Computed values

crystal & case & method & remark & result \\
\hline
Si$_{2}$H$_{6}$ on the Si-terminated tetragonal WSi$_{2}$(112) surface at an initial F coverage of 16.9 atoms/nm² & 1.24 nm² cell & RPBE//rev-vdW-DF2 & the same calculation in rev-vdW-DF2 missed its lab check on clean surfaces; the surface itself rearranges; the layer rearranges into a lower form than its reference; the layer has a lower arrangement that the search missed; may include a further rebuilding of the surface & adsorption energy (negative if bound) 0.19 eV; change in adsorption energy from the clean surface (positive if weaker) -0.02 eV \\
PH$_{3}$ adsorbed on the bare W$_{2}$N(001) surface (tetragonal, β-Mo$_{2}$N structure) & coverage 0.68 per nm², intact & RPBE & the same calculation in r2SCAN+rVV10 missed its lab check; the surface is metastable, as it has a lower form; at best metastable, as a reacted form is lower in r2SCAN+rVV10 & adsorption energy (negative if bound) -0.93 eV \\